Simulation summary

Zn₄STe₃ (P1, no. 1), neutral V_{S} center, 32-atom supercell | r2SCAN | mean outward shift of the defect site's first shell of neighbours: 0.062 Å | largest shift of a host atom: 0.721 Å